Simulation summary

Task: estimate the DFT (r2SCAN) result for the (101) U2N2Te surface (I4/mmm) (t_film = 7.3 Å).
Answer: surface energy 1.03 J/m2

Task: estimate the WC result for a lithium substitutional on copper (Li_Cu) in KH3Cu2S2O10 (C2/m) (1 out of 4) (remark: doubtful: it includes the strain energy of another functional's geometry).
Answer: substitution energy -2.73 eV

Q: What does DFT-PBEsol give for the (11-20) surface of Ga5N2PAs2 (R3m) (5.5 Å film) (remark: doubtful: the cell's symmetry or starting geometry may have kept it from a lower structure)?
A: The ionization energy is 5.09 eV.

Q: What does DFT-PBEsol give for the W-Pt compound W3Pt (Pm-3n)?
A: The density of states within about 0.4 eV of the Fermi level is 0.876 states/eV per atom.

Task: estimate the DFT (LDA) result for a neutral vacancy on the cesium sublattice (V_Cs) in CsHSe (P-1) (vs. pure elements, 36 atoms/cell) (remark: doubtful: it includes the strain energy of another functional's geometry).
Answer: formation energy 3.62 eV

Q: What does hybrid DFT (HSE06) give for a neutral vacancy on the tellurium sublattice (V_Te) (next to 2 Hg and 2 Zn) in lead mercury zinc telluride (PbHgZn2Te4) (Pmm2) (vs. pure elements, 32 atoms/cell)?
A: The formation energy is 2.09 eV.

Q: What does DFT (r2SCAN) give for the (11-20) face of Rb-Na-Tl-Bi compound RbNaTlBi (R3m) (t_film = 10.6 Å)?
A: The mean distance to the nearest neighbour is 3.274 Å, the distance between the film's outermost nuclei is 8.427 Å and the shortest distance between two atoms is 3.063 Å.

Task: estimate the DFT (r2SCAN) result for a neutral vacancy on the nitrogen sublattice (V_N) in manganese iron zinc nitride (MnFe2ZnN) (P4/mmm) (supercell of 30 atoms).
Answer: mean outward shift of the defect site's first shell of neighbours -0.093 Å and largest shift of a host atom 0.139 Å